When an O atom (bonded to 1 Ga and 2 Zn; 3.45 Å from the defect) at interstitial H (charge +1; as a hydroxyl; nearest metals Zn at 2.4 Å, Zn at 2.4 Å, Ga at 2.7 Å, In at 2.9 Å and Zn at 3.4 Å) in a-InGaZnO4 at a low density of 4.75 g/cm³ is calculated with r2SCAN (remark: such values missed their lab check; a learned potential made the glass), the oxygen-17 quadrupolar coupling C_Q is 4.82 MHz and the EFG asymmetry parameter η is 0.41.